First-principles data

| crystal | method | remark | valence band offset ΔE_v (positive if lower in the top layer) [eV] |
|---|---|---|---|
| bilayer with Ca(OH)2 on top of PtSeS | r2SCAN+rVV10 with HSE06 band edges | this method failed a lab check: barrier for holes | -0.478 |
| bilayer with InSe on top of HfS2 | r2SCAN+rVV10 with HSE06 band edges | this method failed a lab check: barrier for holes | -0.389 |
| WSe2 on HfSe2 | r2SCAN+rVV10 with HSE06 band edges | this method failed a lab check: barrier for holes | -0.633 |
| CdCl2 on arsenene | r2SCAN+rVV10 with HSE06 band edges | this method failed a lab check: barrier for holes | 3.25 |
| bilayer with SnO on top of PdS2 | r2SCAN+rVV10 with HSE06 band edges | this method failed a lab check: barrier for holes | -0.0142 |
| MgAl2Se4 on HfSSe | r2SCAN+rVV10 with HSE06 band edges | unreliable, as it has next to no gap; this method failed a lab check: barrier for holes | -0.822 |
| InSe on BiITe | r2SCAN+rVV10 with HSE06 band edges | this method failed a lab check: barrier for holes | 0.660 |
| bilayer with WTeSe on top of InSe | r2SCAN+rVV10 with HSE06 band edges | this method failed a lab check: barrier for holes | -1.02 |
| bilayer with PtSeTe on top of HfNCl | r2SCAN+rVV10 with HSE06 band edges | this method failed a lab check: barrier for holes | -2.68 |
| PtSe2 on Mo0.5W0.5Se2 | r2SCAN+rVV10 with HSE06 band edges | this method failed a lab check: barrier for holes | 0.381 |
| bilayer with BiOCl on top of GeS | r2SCAN+rVV10 with HSE06 band edges | this method failed a lab check: barrier for holes | 2.69 |
| bilayer with WSe2 on top of ZrSe2 | r2SCAN+rVV10 with HSE06 band edges | this method failed a lab check: barrier for holes | -0.705 |
| InSe on HfS3 | r2SCAN+rVV10 with HSE06 band edges | this method failed a lab check: barrier for holes | -0.0779 |
| bilayer with WSTe on top of ZrNI | r2SCAN+rVV10 with HSE06 band edges | unreliable, as it has next to no gap; this method failed a lab check: barrier for holes | -0.698 |
| SnO on WS2 | r2SCAN+rVV10 with HSE06 band edges | this method failed a lab check: barrier for holes | 0.324 |
| bilayer with ZnPS3 on top of WSe2 | r2SCAN+rVV10 with HSE06 band edges | this method failed a lab check: barrier for holes | 1.53 |
| ZrSe2 on BiI3 | r2SCAN+rVV10 with HSE06 band edges | this method failed a lab check: barrier for holes | -0.832 |
| bilayer with BiI3 on top of SnS | r2SCAN+rVV10 with HSE06 band edges | this method failed a lab check: barrier for holes | 1.67 |
| SnSe2 on ZrNCl | r2SCAN+rVV10 with HSE06 band edges | this method failed a lab check: barrier for holes | -0.901 |
| bilayer with WSe2 on top of HfNBr | r2SCAN+rVV10 with HSE06 band edges | this method failed a lab check: barrier for holes | -1.77 |
| bilayer with MgI2 on top of WSe2 | r2SCAN+rVV10 with HSE06 band edges | this method failed a lab check: barrier for holes | 1.54 |
| bilayer with GeI2 on top of Bi2Te3 | r2SCAN+rVV10 with HSE06 band edges | this method failed a lab check: barrier for holes | 0.647 |
| bilayer with ZrSe2 on top of MoS2 | r2SCAN+rVV10 with HSE06 band edges | this method failed a lab check: barrier for holes | -0.265 |
| bilayer with MgI2 on top of antimonene | r2SCAN+rVV10 with HSE06 band edges | this method failed a lab check: barrier for holes | 1.90 |
| bilayer with TiNBr on top of InSe | r2SCAN+rVV10 with HSE06 band edges | this method failed a lab check: barrier for holes | 0.471 |
| bilayer with CaI2 on top of Sb2Te3 | r2SCAN+rVV10 with HSE06 band edges | this method failed a lab check: barrier for holes | 1.94 |
| PtSSe on PtSTe | r2SCAN+rVV10 with HSE06 band edges | this method failed a lab check: barrier for holes | 0.915 |
| bilayer with CdI2 on top of HfSe2 | r2SCAN+rVV10 with HSE06 band edges | this method failed a lab check: barrier for holes | 0.798 |
| PtSeTe on MoTeS | r2SCAN+rVV10 with HSE06 band edges | unreliable, as it has next to no gap; this method failed a lab check: barrier for holes | -1.20 |
| bilayer with CdBr2 on top of MoxW1−xS2 (x = 0.5) | r2SCAN+rVV10 with HSE06 band edges | this method failed a lab check: barrier for holes | 1.84 |
| bilayer with PtTe2 on top of WS2 | r2SCAN+rVV10 with HSE06 band edges | this method failed a lab check: barrier for holes | -1.26 |
| bilayer with MoSTe on top of ZrS2 | r2SCAN+rVV10 with HSE06 band edges | unreliable, as it has next to no gap; this method failed a lab check: barrier for holes | -1.74 |